InPd₄Sc₂Y in R3̄m
functional: DFT-HSE06
calculated band-gap energy: 0.0 eV

Ti3TlC in Pm-3m
functional: DFT-HSE06
calculated band-gap energy: 0.0 eV

CdZnPtPd₃ in I4/mmm
functional: DFT-HSE06
calculated band-gap energy: 0.0 eV

(111) Sn₂Sc₆O surface in Fm3̄m, t_film = 20.5 Å
functional: DFT-HSE06
calculated band-gap energy: 0.0 eV

Pd₂GdSi₂ in Fmmm
functional: DFT-HSE06
calculated band-gap energy: 0.0 eV

Si₇C in I4̄2m
functional: DFT-PBEsol
calculated band-gap energy: 0.2 eV

TaAlO₄ in P2/c
functional: DSH
calculated band-gap energy: 6.2 eV

(010) YbBr₂ surface in Pnnm, t_film = 13.5 Å
functional: DFT-PBEsol
remark: 4f levels left out
calculated band-gap energy: 4.4 eV

Ag3Al7 in C2/m, (110) surface, 8.7 Å film
functional: vdW-DF-C09
calculated band-gap energy: 0.0 eV

NiAlS2 in I-42d, (110) surface, 3.7 Å film
functional: DFT-HSE06
calculated band-gap energy: 3.0 eV

(100) CuHfSiAs surface in P4/nmm, t_film = 5.4 Å
functional: rMS-RPBEl
calculated band-gap energy: 0.0 eV

(100) CoBa₂B₂O₆ surface in C2/m, t_film = 12.5 Å
functional: DFT-HSE06
remark: not the ground state; doubtful
calculated band-gap energy: 3.9 eV

LaZnSi in P-6m2, (11-20) surface, 16.7 Å film
functional: DFT-HSE06
calculated band-gap energy: 0.0 eV

hexagonal YH3O3 in P63/m, (0001) surface, 7.0 Å film
functional: HSE12s
calculated band-gap energy: 5.8 eV

MnBaP₂Se₈ in P3̄
functional: DFT-r2SCAN
remark: doubtful: the gap is so narrow that the bands may be crossed or inverted
calculated band-gap energy: 0.1 eV

TiRuO3 in P21/m, (100) surface, 10.4 Å film
functional: DFT-HSE06
calculated band-gap energy: 0.3 eV

ScAsTe in Pnma
functional: DFT-r2SCAN
calculated band-gap energy: 0.3 eV

GaCoGe, (110)-oriented film, thickness: approx. 10 Å, indexing: ordered cell, substitution: Ni for outermost Co
functional: HSEsol
calculated band-gap energy: 0.0 eV

(010) Sc₆Se₂S₃ surface in C2/m, t_film = 5.5 Å
functional: DFT-r2SCAN
calculated band-gap energy: 0.0 eV

(100) Zn₂Hg₂CdTe₅ surface in I4̄m2, t_film = 4.5 Å
functional: HISS
calculated band-gap energy: 2.5 eV

(112̄0) ZnCd₂SSe₂ surface in P3m1, t_film = 4.1 Å
functional: DFT-HSE06
calculated band-gap energy: 3.1 eV

cubic Zr₂C
functional: DFT-r2SCAN
calculated band-gap energy: 0.0 eV

Al₅Cu₄Rh, (110)-oriented film, slab thickness ca. 9 Å, Miller indices {310} referred to the underlying cubic lattice
functional: AM05
calculated band-gap energy: 0.0 eV

Rh₆Mn₂B in Fm3̄m
functional: DFT-HSE06
calculated band-gap energy: 0.0 eV